{"compound": "hexagonal gallium(III) nitride", "system": "(Sn_Ga–N_i) defect complex, charge state 0, C1 symmetry, close to Cs", "method": "PBEsol at r²SCAN's lattice", "bond length r(N–N) in the defect center [angstrom]": 1.557}